DFT results

Formula & Theory & Remark & Result \\
\hline
diffusion of tantalum along the Σ3 (111)[1-10] symmetrical tilt grain boundary in face-centered cubic rhodium & RPBE & the same calculation in r2SCAN missed its lab check & substitutional Ta energy relative to the most stable Ta site there 0.00 eV; energy difference between the substitutional Ta–vacancy pair on Rh sites and the most stable state of Ta there 1.35 eV \\
tantalum diffusion in the Ir lattice & PBEsol & the same calculation in r2SCAN missed its lab check & substitutional Ta energy relative to the most stable Ta site there 0.00 eV; energy difference between the substitutional Ta–vacancy pair on Ir sites and the most stable state of Ta there 1.79 eV \\